* Ca₃MgGe₂Te₂O₁₄ (C2/m, #12): HSE06 calculated band gap 3.86 eV
* KAuAl₂Te₄ (I4₁/acd, #142): HSE06 calculated band gap 2.27 eV
* MgCd₃Te₄ (P4̄3m, #215): HSE06 calculated band gap 1.99 eV
* Ba₆Sr₃Pb₃Cu₆Sn₆Sb₂S₃₂ (P1, #1): HSE06 calculated band gap 2.17 eV
* Ir₂Pt (Pnma, #62): HSE06 calculated band gap 0.00 eV
* InGa₃Se₄ (P6₃mc, #186): DD-r2SCANH with spin-orbit coupling calculated band gap 1.85 eV
* CaHgTi2O6 (Pmn21): r²SCAN calculated band gap 2.39 eV
* SrCaIn₄Sb₂As₂ (P2₁/m, #11): HSE06+D3 calculated band gap 0.47 eV
* In₄Ge₄Si₄AsP₃ (P2₁, #4): DD-RSH-CAM with spin-orbit coupling calculated band gap 1.19 eV
* Sr₃Si₄As (R3̄m, #166): r2SCAN+rVV10 calculated band gap 0.00 eV
* KTlSe (P2₁/m, #11): DD-r2SCANH with spin-orbit coupling calculated band gap 2.42 eV
* MgHgO₂ (R3̄m, #166): HSE06 calculated band gap 3.21 eV
* Re₅RuB₁₂ (P6̄2m, #189): r²SCAN calculated band gap 0.00 eV
* ZnHf2Zr3Ta2O16 (P1): HSE06 calculated band gap 4.66 eV
* Sn2OF2 (C2/m): G0W0 with spin-orbit coupling calculated band gap 4.62 eV
* Cs(OF₂)(PF₆) (P1̄, #2): HSE06 calculated band gap 6.43 eV
* V₂Os₇C (P6̄m2, #187): HSE06 calculated band gap 0.00 eV
* Ti2SiO5 (I41/amd): HSE06 calculated band gap 2.37 eV
* Ba₃Al₂HfO₈ (P3̄m1, #164): HSE06 calculated band gap 5.51 eV
* Ba₂MgTe₃ (Pnma, #62): r²SCAN calculated band gap 1.97 eV
* Ba(IO₃)₂ (P2₁, #4): r2SCAN+rVV10 calculated band gap 3.56 eV
* AlGeO3 (P63/mcm): G0W0 with spin-orbit coupling calculated band gap 6.33 eV
* W₄FeB₄ (Immm, #71): r²SCAN calculated band gap 0.00 eV
* Sr₂AlRhO₆ (P6₃/mmc, #194): r²SCAN calculated band gap 0.00 eV